Calculated properties

Compound & Symmetry & System & Method & Remark & Result \\
\hline
Ca$_{5}$GeSe$_{6}$ & C2/m & (131) surface plane, terminated by Ca$_{5}$GeSe$_{6}$ over Ca$_{5}$GeSe$_{6}$, from the bulk band edges & r2SCAN+rVV10 & - & ionization energy 4.85 eV \\
beta-Ga2O3 & C2/m & F on O's site next to interstitial H & DFT-HSE06 & - & net spin moment (charge +2) 0 μB; net spin moment (charge 0) 0 μB \\
CuMg$_{2}$InS$_{4}$ & I-42m & (101) surface plane, terminated by half a plane of Cu over S, from the bulk band edges & DFT-HSE06 & - & electron affinity 3.86 eV \\
ScIn(BO$_{3}$)$_{2}$ & R-3 & H interstitial ($\mathrm{H_{i}}$) & r2SCAN with HSE06 band edges & - & transition level above valence band (+1/-1) 4.06 eV; transition level below conduction band (+1/-1) 1.91 eV \\
LaV$_{2}$Al$_{20}$ & Fd-3m & (110) surface plane, terminated by half a plane of VAl over 2 Al & DFT-r2SCAN & - & tensile surface stress averaged over directions 1.8 N/m \\
In2GaAs3 & I-4m2 & (100) surface, ending in In2GaAs3 over In2GaAs3, from the bulk band edges & r2SCAN+rVV10 & - & ionization energy 5.05 eV \\
Re6Se7I4 & R3c & O on I's site, site 6a at 0 0 0.14 & r2SCAN+rVV10 with HSE06 band edges & - & unpaired electrons (charge 0) 1; unpaired electrons (charge -1) 0.00 \\
FeSbSe & P2$_{1}$/c & Se-site As ($\mathrm{As_{Se}}$), in the growth limit that most favours this defect & r2SCAN with HSE06 band edges & Its formation energy is below zero at every Fermi level, so either the crystal takes up this defect in bulk, or a competing phase that would limit it isn't listed & formation energy with Fermi level at valence band top (charge 0) -0.22 eV; formation energy with Fermi level at valence band top (charge -1) 0.52 eV \\